Compound & Space group & System & Theory & Remark & Result \\
\hline
SrHOBr & P63mc & on the lattice of SrHOCl & r²SCAN & without LO-TO splitting & highest optical phonon frequency at Γ 3771 cm^-1 \\
orthorhombic ordered Hf$_{3}$Te$_{0.5}$Se$_{1.5}$ & Amm2 & - & DFT-LDA & - & density of states within about 0.4 eV of the Fermi energy 0.449 states/eV per atom \\
orthorhombic F$_{6}$NO$_{2}$Pt & Cmmm & - & optPBE-vdW & - & atomic volume 13.3 Å^3/atom \\
rhombohedral BeSe$_{4}$Zn$_{3}$ & R3m & - & HSE & - & calculated E$_{g}$^dir 2.757 eV \\